{"formula": "scandium zinc silicide Sc2Zn16Si", "sg": "R3m", "xc": "r2SCAN", "colour CIELAB (L*)": 82, "colour CIELAB (a*)": 1, "colour CIELAB (b*)": -4, "colour CIELAB (C*)": 4}
{"formula": "AlBiTeCl4", "sg": "I-4", "xc": "r2SCAN+rVV10", "mean Bader charge (Bi) [e]": 1.06, "mean Bader charge (Al) [e]": 2.46, "mean Bader charge (Te) [e]": -0.28, "mean Bader charge (Cl) [e]": -0.81}
{"formula": "Ti3Ni3GeSi2", "sg": "P-62m", "xc": "r2SCAN", "permittivity at 633 nm (ε1)": 5.3, "permittivity at 633 nm (ε2)": 20}
{"formula": "C10H6Br2Cl2CuF2N2", "sg": "P21/c", "xc": "r2SCAN+rVV10 shifted to the HSE06 gap", "refractive index at 589 nm (at 41° from c)": 1.70, "refractive index at 589 nm (along b)": 1.87, "refractive index at 589 nm (at 27° from a)": 1.97}
{"formula": "Pb3GeO5", "sg": "P21", "xc": "r2SCAN", "bulk modulus [GPa]": 30}
{"formula": "ruthenium osmium antimonide RuOsSb4", "sg": "P2/m", "case": "189Os Mössbauer spectrum", "xc": "r2SCAN", "isomer shift against a source of ¹⁸⁹Ir (Os) [mm/s]": 0.98}
{"formula": "barium hafnium titanium oxide Ba2HfTiO6", "sg": "Fm-3m", "xc": "r2SCAN", "highest NQR line (O) [MHz]": 0.266}
{"formula": "Na3LiRuO5", "sg": "P-1", "xc": "r2SCAN shifted to the HSE06 gap", "refractive index at long wavelengths": 2.48, "electronic permittivity": 6.17, "refractive index at 589 nm": 1.77, "birefringence at long wavelengths": 0.482, "birefringence at 589 nm": 1.072, "onset of direct absorption at 1 per μm [eV]": 1.56}
{"formula": "C7H9Br4NTi", "sg": "Aea2", "xc": "r2SCAN+rVV10", "formation energy [eV/atom]": -0.39}
{"formula": "intermetallic NiCu2Ga8", "sg": "C2/m", "xc": "r2SCAN", "width of hyperbolic range [eV]": 0.00, "mean interband ε2 from 800 to 2500 nm": 69}
{"formula": "C12H38CuO14S8", "sg": "P-1", "xc": "r2SCAN+rVV10", "magnetic moment [μB/atom]": 0.01}
{"formula": "calcium aluminum antimonide Ca5Al2Sb", "sg": "I4/mcm", "xc": "r2SCAN", "states at the Fermi level [per eV per atom]": 0.51}